Simulation summary

RbPbCrCl6 (space group P312)
functional: r²SCAN+U+rVV10
average electron effective mass: 15.00 m₀

Co3CrSe4 (space group P-43m)
functional: r²SCAN
average electron effective mass: 4.30 m₀

GdRb$_3$Sb$_2$O$_6$ (space group P-3m1)
functional: r²SCAN
average electron effective mass: 0.96 m₀

PbAg$_2$SeS (space group I4cm)
functional: r²SCAN+rVV10
average electron effective mass: 0.20 m₀